[HSE06 ΔSCF on r²SCAN+rVV10 geometries] α-cristobalite SiO₂(101) with 4.9 Q³ silanols/nm², V atom (in C4H13N2OV; bonded to 2 N and O, and to O of the surface) of the adsorbed product of the step O-V(NMe2)3* + H2O → O-V(NMe2)2(OH)* + HNMe2 (earlier: V(NMe2)4 binds at O-H and loses NMe2 as HNMe2), coverage 0.61 per nm² (remark: not checked against measurements; the product may have lower forms; less sure, as electrons probably drifted into a level that the hole pulls down; about the mean of a spin-split line; less sure for a transition metal in a compound): V 2p3/2 core-level shift relative to V bonded to O and 3 Cl in gas-phase VOCl₃ = -4.06 eV